Calculated properties

r2SCAN gives the 24 Zn atoms in low-density non-crystalline InGaZnO4 (mass density 5.24 g/cm³) (defect-free, melt-quenched sample 5) (remark: not checked against measurements; a learned potential made the glass) a mean Zn 1s core-level binding-energy shift in the initial-state approximation for the 18 sites bonded to 4 O, with respect to the mean of all Zn sites of -0.11 eV and a mean Zn 1s core-level binding-energy shift in the initial-state approximation for the 4 sites bonded to 5 O, with respect to the mean of all Zn sites of 0.09 eV.